With PBEsol, we obtain for LiHS (lithium hydrogen sulfide) [#40] a lowest optical phonon frequency at Γ (imaginary shown as negative) of 125.9 1/cm, an average electronic part of the relative permittivity of 3.278 and a n_avg (long-wavelength limit, mean over directions) of 1.810.